* PZT 50/50 (Pb2ZrTiO6) (R3m), Ta_Pb, site 3a: 0 0 0: DD-RSH-CAM (remark: further charges may be stable) charge-state transition level (3+/2+) referenced to the VBM 2.82 eV, charge-state transition level (3+/2+) under the CBM 1.54 eV, charge-state transition level (2+/+) referenced to the VBM 4.01 eV, charge-state transition level (2+/+) under the CBM 0.34 eV
* copper germanium sulfide (Cu2GeS3) (Imm2), dilute Sc solute: r²SCAN (remark: it replaces Ge; with a chemical potential of 0.0 eV for the replaced atom) impurity solution energy relative to its pure element -3.67 eV
* MgCdZn2Se4 (I-42m), Li on Cd's site, in the growth that favours it most: r²SCAN+rVV10 with HSE06 band edges (remark: further charges may be stable) defect formation energy of the +1 charge state for EF at the valence band edge 1.53 eV, defect formation energy of the 0 charge state for EF at the valence band edge 0.96 eV, defect formation energy of the -1 charge state for EF at the valence band edge 1.40 eV
* double perovskite Sr2LuIrO6, (001) face, O-terminated, with 2 Sr beneath and, on the other side, terminated by 2 O, with LuIr beneath: r²SCAN mean specific surface energy 1.29 J/m^2, mean surface stress (fxx + fyy)/2 (tension positive) 0.5 N/m
* LaGa2Al2 (I4/mmm), (101) surface, ending in half a plane of La over Al: r²SCAN work function φ 3.04 eV
* Na2Ga2GeO6 (C2/m), V_Ge: r²SCAN with HSE06 band edges (remark: further charges may be stable) luminescence band width at room temperature for capture of an electron by the defect with charge +1 0.72 eV
* cubic perovskite SrCrO3 (Pm-3m), (211) surface, ending in half a plane of O over SrCrO: r²SCAN outward relaxation of surface O atoms relative to the slab center 0.45 Å
* TbZrSb (I4/mmm), (101) surface, ending in Sb over Zr and, on the other side, ending in Tb over Zr: r²SCAN+rVV10 mean specific surface energy 1.66 J/m^2, mean surface stress (fxx + fyy)/2 (tension positive) 1.7 N/m
* aluminum nitride (AlN), interstitial Cl (Cl_i) diffusion, wurtzite, charge state -1: RPA+ on r²SCAN's orbitals (remark: r2SCAN's barrier changed by +0.32 eV from the smaller supercell to the larger, so it may not be converged in the cell's size; this method missed its lab check) E_mig (within the (0 0 1) plane) 1.22 eV
* silicon disulfide (SiS2) (P21/c), S_i: r²SCAN+rVV10 with HSE06 band edges number of unpaired electrons in the +1 charge state 1, number of unpaired electrons in the 0 charge state 0.00, number of unpaired electrons in the -2 charge state 0.00
* trititanium pentoxide (Ti3O5) (P2/c), (100) face, O-terminated, with Ti and O beneath, from the bulk band edges: r²SCAN+U E_vac − E_CBM 3.26 eV
* Ti2Pd2AlSb (I-42d), Ge_Sb: r²SCAN with HSE06 band edges charge-state transition level (0/-) referenced to the VBM 0.09 eV, charge-state transition level (0/-) under the CBM 0.78 eV
* silicon dioxide (SiO2), interstitial Li (Li_i) diffusion, α-quartz, charge state +1: CCSD(T) embedded in RPA+ (remark: this method missed its lab check) ΔEm ([0 0 1] direction) 0.15 eV
* Ba4Zr3TiO12 (I4mm), (110) face, terminated by a half layer of O, with Ba2Zr2O2 beneath, from the bulk band edges: HSE valence band maximum below the vacuum level 6.96 eV
* Ruddlesden-Popper Sr3Fe2O6, (103) face, Sr-terminated, with 2 O beneath: r²SCAN+U mean in-plane tensile surface stress 1.4 N/m
* TlTcBr6 (C2/m): r²SCAN+rVV10 first-neighbor distance r(Tc–Br) 2.50 Å, first-neighbor distance r(Tl–Br) 2.84 Å